DFT results

bare amorphous InGaZnO4, surface Zn atom (bonded to 3 O, and to Cl of the adsorbate; 1.6 Å below the adsorbate-free surface's top heavy atom) beside intact adsorbed AlMe2Cl, coverage 0.86 per nm²; r²SCAN ΔSCF on r²SCAN+rVV10 geometries (remark: its lab check passed, but had no case like this; one small patch, and a learned potential made the glass; its calibration, in a metal, may not carry over; at best metastable, as a reacted form is lower); Zn 2p3/2 XPS peak position on a binding-energy scale zeroed at the adsorbate-free surface's vacuum level and calibrated with one measured line: 1027.52 eV
OH-terminated amorphous SiO₂ (4.1 OH nm⁻²), reaction O-H* + AsH3 → O-AsH2* + H2, 1.45 nm² periodic slab, gas held at 10 Pa; transition-state theory on HSE06-D3(BJ)//r²SCAN+rVV10 (remark: r2SCAN+rVV10 missed its lab check on sticking probabilities; one patch of a glass that a learned potential made; the slab has a lower form; with estimated vibrations); log10 of the net turnover frequency in s⁻¹ at 150 °C, neglecting competing reactions: -26.4; log10 of the net turnover frequency in s⁻¹ at 250 °C, neglecting competing reactions: -21.1; log10 of the net turnover frequency in s⁻¹ at 350 °C, neglecting competing reactions: -17.4; log10 of the net turnover frequency in s⁻¹ at 450 °C, neglecting competing reactions: -14.8
H at the Σ7 (0001) twist grain boundary in hcp Ru, 0.75 solute atoms per nm²; r2SCAN (remark: this method missed its lab check); min. E_seg, E(most stable segregation site) − E(most stable site in bulk Ru): -0.21 eV
amorphous In-Ga-Zn oxide (In:Ga:Zn = 2:1:1), In atom (with a share of the trapped electrons; neighbours O at 2.17, 2.21, 2.25 and 2.26 Å; nearest metal Ga at 2.75 Å; 1.69 Å from the defect) at an O vacancy (charge 0; the missing O was bonded to 1 In, 1 Ga and 1 Zn; nearest metals Ga at 1.5 Å, In at 1.7 Å, Zn at 2.0 Å, Ga at 3.1 Å and Zn at 3.5 Å); HSE06 ΔSCF on r²SCAN geometries (remark: not checked against measurements; a learned potential made the glass); EB(In 3d) − ⟨EB(In 3d, defect-free film)⟩: 0.05 eV